DFT results

We ran PET-OMat-S (machine-learned potential) on cubic lithium tetracyanoborate [P-43m] and found that its energy of formation is -0.11 eV per atom.
We ran PBEsol on tetragonal Pt3Ni2Au [P4/mmm] (at 2.5 GPa) and found that its net moment is 0.36 μB per atom.
When orthorhombic Ca2ZnSSe2 [Cmc21] is calculated with r²SCAN (remark: without LO-TO splitting), the top optical phonon is 332 cm⁻¹.
We ran r²SCAN on K2BaMnBr6 [P-3m1] and found that its mean electron mass is 1.15 electron masses.
We ran r²SCAN on tetragonal NbMoAg2Al4 [P-4m2] and found that its resistivity at 300 K is 52.9 μΩ cm.
When Cd6S5Se [P-3m1] is calculated with PBEsol, the energy of formation is -0.54 eV per atom.
We ran LDA on monoclinic HfTiSe2Te2 [Pm] (+0.5% biaxial strain in the (100) plane) and found that its density of states within about 0.2 eV of the Fermi level is 0.335 states/eV per atom.
We ran SCAN on Ru2AlP [P4/mmm] and found that its volume is 12.6 Å³ per atom.